Calculated properties

Compound  Space group  System  Functional  Remark  Result
theta-Al₂O₃  -  Hf_{Al}-Ga_{Al} pair, charge 0, spin 1/2, on the Al site with 4 O at a mean 1.77 Å and the Al site with 6 O at a mean 1.93 Å, about C1 symmetry, nucleus: Al with 6 O at 1.79 to 2.01 Å, 3.06 Å from the atom with the most spin  r2SCAN on HSE06 geometries  this charge is never the stable one  quadrupole coupling eQVzz/h of ²⁷Al -6.64 MHz; net spin on the atom (in its Voronoi cell) 0.011 electrons
wurtzite AlN  -  V_{N}-Sc_{Al} pair, charge +2, spin 1/2, about Cs symmetry, nucleus: Al with 3 N at 1.82 to 1.84 Å, 3.43 Å from the atom with the most spin  r2SCAN on HSE06 geometries  -  quadrupole coupling eQVzz/h of ²⁷Al 24.6 MHz; net spin on the atom (in its Voronoi cell) 0.053 electrons
wurtzite GaN  -  Mn_{Ga}-Al_{Ga} pair, charge 0, spin 2, about Cs symmetry, nucleus: Al with 4 N at 1.87 to 1.90 Å, part of the defect, 3.2 Å from the atom with the most spin  PBEsol on HSE06 geometries  -  quadrupole coupling eQVzz/h of ²⁷Al 0.57 MHz; net spin on the atom (in its Voronoi cell) 0.011 electrons
anatase TiO₂  -  Hᵢ-Al_{Ti} pair, charge +1, spin 1/2, about Cs symmetry, nucleus: Al with 6 O at 1.84 to 1.98 Å, part of the defect, 1.92 Å from the atom with the most spin  DD-PBE0 on HSE06 geometries  a lower, rearranged state exists  quadrupole coupling eQVzz/h of ²⁷Al -3.04 MHz; net spin on the atom (in its Voronoi cell) -0.007 electrons
hafnium zirconium oxide (HfZrO₄)  Pc  F_{O}-Al_{Hf} pair, polar orthorhombic phase, Hf and Zr in alternate (001) planes, charge -1, spin 1/2, on the O site with 2 Hf and 1 Zr at a mean 2.11 Å, about C1 symmetry, nucleus: Al with 5 O at 1.89 to 2.00 Å and 1 F at 1.93 Å, part of the defect, 4.05 Å from the atom with the most spin  r2SCAN on HSE06 geometries  -  quadrupole coupling eQVzz/h of ²⁷Al 4.37 MHz; net spin on the atom (in its Voronoi cell) 0.000 electrons
tetragonal GeO₂  -  Al_{Ge}-Al_{Ge} pair, charge -1, spin 1/2, about Cs symmetry, nucleus: Al with 6 O at 1.84 to 2.01 Å, part of the defect, 2.01 Å from the atom with the most spin  PBEsol on HSE06 geometries  -  quadrupole coupling eQVzz/h of ²⁷Al -3.89 MHz; net spin on the atom (in its Voronoi cell) -0.005 electrons
rock-salt MgO  -  N_{O}-Al_{Mg} pair, charge +1, spin 1/2, about C2v symmetry, nucleus: Al with 5 O at 1.95 to 1.99 Å and 1 N at 1.98 Å, part of the defect, 1.98 Å from the atom with the most spin  HSE06 hybrid DFT  -  quadrupole coupling eQVzz/h of ²⁷Al -5.65 MHz; field-gradient asymmetry η 0.01; net spin on the atom (in its Voronoi cell) -0.005 electrons; net s spin on the atom (in its PAW sphere) -0.003 electrons; net p spin on the atom (in its PAW sphere) -0.005 electrons